DFT results

We ran r2SCAN+U on hexagonal Al1 Mo1 O3 (No. 194) and found that its gain of the lowest order found, collinear or not, over the try's own is 0.0 meV per magnetic atom, its gain of a non-collinear order with the crystal held is 10.1 meV per magnetic atom, its gain of a non-collinear order over the lowest collinear one is 0.0 meV per magnetic atom, its gain of a non-coplanar order over the lowest flat or collinear one is 0.0 meV per magnetic atom, its lead of the lowest order, collinear or not, over parallel spins is 81 meV per magnetic atom and its magnetisation with spins free to turn is 0.00 T.
When triclinic Cu2 Fe1 O7 Rh3 (No. 2) is calculated with r2SCAN+U, the gain of the lowest order found, collinear or not, over the try's own is 0.0 meV per magnetic atom, the gain of a non-collinear order with the crystal held is 0.0 meV per magnetic atom, the gain of a non-collinear order over the lowest collinear one is 0.0 meV per magnetic atom, the gain of a non-coplanar order over the lowest flat or collinear one is 0.0 meV per magnetic atom, the lead of the lowest order, collinear or not, over parallel spins is 144 meV per magnetic atom and the magnetisation with spins free to turn is 0.00 T.
When triclinic Al1 Ga1 In1 Mn1 O6 (No. 1) is calculated with r2SCAN, the gain of the lowest order found, collinear or not, over the try's own is 0.7 meV per magnetic atom, the gain of a non-collinear order with the crystal held is 0.0 meV per magnetic atom, the gain of a non-collinear order over the lowest collinear one is 0.0 meV per magnetic atom, the gain of a non-coplanar order over the lowest flat or collinear one is 0.0 meV per magnetic atom, the lead of the lowest order, collinear or not, over parallel spins is 14 meV per magnetic atom and the magnetisation with spins free to turn is 0.00 T.
We ran r2SCAN+U+rVV10 on lepidocrocite (iron(III) oxyhydroxide) (No. 36) and found that its gain of the lowest order found, collinear or not, over the try's own is 0.0 meV per magnetic atom, its gain of a non-collinear order with the crystal held is 0.0 meV per magnetic atom, its gain of a non-collinear order over the lowest collinear one is 0.0 meV per magnetic atom, its gain of a non-coplanar order over the lowest flat or collinear one is 0.0 meV per magnetic atom, its lead of the lowest order, collinear or not, over parallel spins is 106 meV per magnetic atom and its magnetisation with spins free to turn is 0.00 T.